Calculated properties

BaMo0.5Zr0.5O3 (space group P4/mmm), random alloy
functional: r²SCAN+U
enthalpy of mixing: -7.4 meV per atom
mixing enthalpy interaction parameter: -0.148 eV per shared site
net spin moment ms: 0.00 μ_B/atom
ρ_calc: 6.50 g cm⁻³
deviation from Vegard's law, (V − V_Vegard)/V_Vegard: 0.3 %

Mo0.476V0.524Si2 (space group P6222), substitutionally disordered alloy
functional: r²SCAN
enthalpy of mixing: -1.9 meV per atom
mixing enthalpy interaction parameter: -0.022 eV per shared site
net spin moment ms: 0.01 μ_B/atom
ρ_calc: 5.52 g cm⁻³
deviation from Vegard's law, (V − V_Vegard)/V_Vegard: 0.2 %